DFT results

Formula, Space group, Theory, Remark, Enthalpy of formation [eV/atom]
Sn2Si3CGe4, R3m, PBEsol, -, 0.39
PbAg2AsI, P3m1, r²SCAN+rVV10, -, -0.20
Ti3PbBa2O9, P4/mmm, SevenNet-0 (machine-learned potential), -, -2.86
Ge7Se6Te, C2/m, LDA, doubtful: it includes the strain energy of another functional's geometry, -0.21